Computed values

[DFT (r2SCAN)] K2TcH9 (space group P-62m): ion-clamped dielectric constant = 2.71, frequency of the lowest Γ-point optical mode = 59 cm^-1, maximum phonon frequency ω_max at Γ (with NAC) = 2010 cm^-1